Within GGA-PBE, F–Si–NH–Si–Br dimers is found to have a strain and steric energy penalty of 0.28 eV per dimer and an ionisation energy of 5.24 eV.
Within GGA-PBE, the Si–Si dimer with NC– on the left atom and –Cl on the right under +1% applied strain is found to have a strain and steric energy penalty of 0.22 eV per dimer and an ionisation energy of 7.08 eV.
the HCC–Si(NH)–O–Si–Cl surface dimer under −1% strain was studied in GGA-PBE, where its strain and steric energy penalty equals 1.13 eV per dimer and its ionisation energy equals 4.20 eV.
the H2N-Si-NH-Si-OH dimer configuration (strain ε = +1.5%) was studied in GGA-PBE, where its strain and steric energy penalty equals -0.16 eV per dimer.
Within GGA-PBE, H3C–Si–CH2–Si–NH2 dimers at −1% strain is found to have a strain and steric energy penalty of 1.01 eV per dimer.
Cl–Si(O)–Si–Br dimers at +0.9% strain was studied in GGA-PBE, where its strain and steric energy penalty equals 0.97 eV per dimer and its ionisation energy equals 5.56 eV.
the Si(O)(O)–Si dimer bearing H3CO on the left and SH on the right (+0.5% applied strain) was studied in GGA-PBE, where its strain and steric energy penalty equals 0.64 eV per dimer.
the +1.5% strained Si surface made up of bridged H-Si-O-Si-H dimers was studied in GGA-PBE, where its strain and steric energy penalty equals 0.14 eV per dimer and its ionisation energy equals 4.87 eV.
Within GGA-PBE, the dimerized H3CO-Si(O)-O-Si-OH surface subjected to +0.5% strain is found to have a strain and steric energy penalty of 0.21 eV per dimer.
Within GGA-PBE, the NC–Si(μ-NH)Si–H dimer unit is found to have a strain and steric energy penalty of 0.21 eV per dimer and an ionisation energy of 6.08 eV.
Within GGA-PBE, a surface of H3CO–Si–O–Si(O)–Br dimers (strain ε = +1%) is found to have a strain and steric energy penalty of 0.56 eV per dimer.
the dimerized H3CO–Si(O)(O)–Si–Br surface strained by −1% was studied in GGA-PBE, where its strain and steric energy penalty equals 0.74 eV per dimer and its ionisation energy equals 4.44 eV.
Within GGA-PBE, the F–Si(O)(O)–O–Si–Br dimer (ε = +1%) is found to have a strain and steric energy penalty of 0.43 eV per dimer.
F–Si(CH2)–CH2–Si–Cl dimers at +1.5% strain was studied in GGA-PBE, where its strain and steric energy penalty equals 1.62 eV per dimer and its ionisation energy equals 5.35 eV.
Within GGA-PBE, the dimerized HO-Si(O)-O-Si-PH2 surface subjected to +0.5% strain is found to have a strain and steric energy penalty of 0.45 eV per dimer and an ionisation energy of 4.90 eV.
the dimerized HO-Si(NH)-O-Si-SH surface subjected to +1.5% strain was studied in GGA-PBE, where its strain and steric energy penalty equals 0.50 eV per dimer.
Within GGA-PBE, the F–Si(O)(O)–O–Si–NH2 dimer under +0.5% strain is found to have a strain and steric energy penalty of 0.12 eV per dimer.
the F-Si-O-Si(CH2)(O)-NH2 dimer structure at an applied strain of +0.1% was studied in GGA-PBE, where its strain and steric energy penalty equals 1.18 eV per dimer and its ionisation energy equals 4.23 eV.
Within GGA-PBE, the NC–Si(O)–NH–Si–Br surface dimer at a strain of +1% is found to have a strain and steric energy penalty of 0.99 eV per dimer and an ionisation energy of 6.44 eV.
HO–Si(NH)–NH–Si–OCH3 dimers at −1% strain was studied in GGA-PBE, where its strain and steric energy penalty equals 0.84 eV per dimer and its ionisation energy equals 3.71 eV.
Within GGA-PBE, the +1.5%-strained surface with H-Si-O-Si-OH dimer units is found to have a strain and steric energy penalty of -0.14 eV per dimer and an ionisation energy of 4.50 eV.
Within GGA-PBE, the H3CO–Si–O–Si–Cl surface dimer under +1.5% strain is found to have a strain and steric energy penalty of -0.01 eV per dimer.
Within GGA-PBE, the F–Si(O)–Si–H dimer structure subjected to +1% applied strain is found to have a strain and steric energy penalty of 0.85 eV per dimer and an ionisation energy of 5.69 eV.
a surface of H2N–Si–CH2–Si(NH)(O)–F dimers strained by +1.5% was studied in GGA-PBE, where its strain and steric energy penalty equals 0.87 eV per dimer and its ionisation energy equals 4.23 eV.